DFT results

RhH₃ (space group R-3c), spin-unpolarized; DFT-r2SCAN; volume 7 Å³/atom
SbSBr (space group Pmc2₁); r²SCAN+D4; density 4.68 g/cm³ [observed: SbSBr (Pnma): density = 4.94 g/cm³ (298 K, X-ray)]
V₂Rh₄GeAs (space group P4/mmm); DFT-PBE; largest atomic moment 1.23 μB; magnetisation 0.00 T; size of the spin polarisation at Fermi level 0.0 %; lead of parallel spins over the best other order -4.4 meV per magnetic atom
LiGaH₄ (space group Cmcm); DFT-r2SCAN; calculated least direct gap 5.61 eV
CrTiO3(OH) (space group Pmc21); r²SCAN+U; density 4.04 g/cm³; energy above competing phases 15 meV/atom
Li2BaOs2O7 (space group I4/mmm); DFT-r2SCAN; largest atomic moment 1.00 μB; magnetisation 0.00 T; lead of parallel spins over the best other order -298 meV per magnetic atom
KFeF5 (space group C2/c); r²SCAN+U; calculated band gap 1.7 eV
EuClF (space group Pnma); DFT-r2SCAN; volume 19 Å³/atom
MnRhO4 (space group P-421m); r²SCAN+U; largest atomic moment 2.54 μB; magnetisation 0.00 T; size of the spin polarisation at Fermi level 0.0 %; lead of parallel spins over the best other order -5 meV per magnetic atom
KIn₄Cl₅ (space group Immm); DFT-HSE06; calculated band gap 2.2 eV
TlBa₂NbO₆ (space group Fm-3m); HSE06 with spin-orbit coupling; excess of the least direct gap over the band gap by HSE06 with spin-orbit coupling 0.32 eV; narrowing of HSE06's band gap by spin-orbit coupling 0.04 eV
K₄V₂O₇ (space group C2/m); DFT-HSE06; calculated least direct gap 5.12 eV